Simulation summary

Compound  Space group  Case  Method  Remark  Result
SrCaNCl  R3m, No. 160  -  DFT-LDA  -  electron band mass 0.58 m_0
LiTl2FeF6  Fm-3m, No. 225  neutral vacant Tl site, relative to the pure elements, supercell of 40 atoms  r2SCAN meta-GGA  -  E_f 3.31 eV
Pt3Sn4  C2/m, No. 12  (0 0 1) face, t_film = 5.4 Å  HSE12s  -  calculated VBM–CBM gap 0.00 eV
Ti4Co  I4/m, No. 87  Ir replacing Co, substitution level 1/5  MS-PBEl  doubtful: it includes the strain energy of another functional's geometry  ΔE_sub -1.47 eV